According to r²SCAN, HfPd5Al (P4/mmm) has a density of states within about 0.4 eV of the Fermi level of 0.188 states/eV per atom.
At the HSE06 level, Tc substituting for Mn in Rb2NaMnO4 (P21/m) (1 in 4) (remark: doubtful) shows a calculated widest gap near the Fermi level of 2.159 eV.
At the B1WC level, BaAl2Se2Te2 (Cccm) shows a calculated band gap of 3.02 eV.
According to HSE06, a neutral F-site vacancy in AsFHfO4 (C2/m, #12) (28-atom supercell, referenced to the pure elements) has a defect formation energy of 5.08 eV.
At the r²SCAN level, a (11-20) slab of Cu2MgSe2 (R-3m, #166) (11.7 Å thick) shows an electron affinity of 4.02 eV.
According to HSE06, a neutral V-on-Au antisite in V5Au (Cmmm) (24-atom cell, Au-rich) (remark: doubtful: it includes the strain energy of another functional's geometry) has a defect formation energy of -0.04 eV.
At the r²SCAN level, a (100) slab of tetragonal BH4K (7.0 Å thick) shows a surface energy of 0.26 J/m2.
At the LAK level, Ag3Sc3Se4Te2 (C2/m, #12) (remark: doubtful) shows a mean electron mass of 0.66 m_e.